Simulation summary

HSE06 on r²SCAN geometries run on InGaZnO₄ (amorphous, low density, 5.53 g/cm³), O atom (bonded to 1 In and 2 Ga at 1.80 to 2.17 Å), defect-free, quenched sample 5 (remark: such values missed their lab check; a learned potential made the glass) finished: C_Q(¹⁷O) = 5.45 MHz